| Compound | System | Functional | Remark | TS Si···H distance (bond cleavage) [Å] | Magnitude of the imaginary frequency at the transition state in the rigid-slab approximation [cm-1] | Total net Bader charge of the adsorbed species in the TS geometry [e] | E_ZPE(TS) − E_ZPE(IS) [eV] |
|---|---|---|---|---|---|---|---|
| SiH2Cl2* → SiHCl2* + H* on F-precovered, Si-terminated TaSi2(10-12) (15.7 F/nm²) | simulation cell of 1.53 nm² in the surface plane | rev-vdW-DF2 | the layer has a lower arrangement that the search missed; the surface itself rearranges; counts from the reactant's rearranged layer; the search may have missed a lower arrangement of the layer; may include a further rebuilding of the surface | 2.11 | 660 | -0.29 | -0.05 |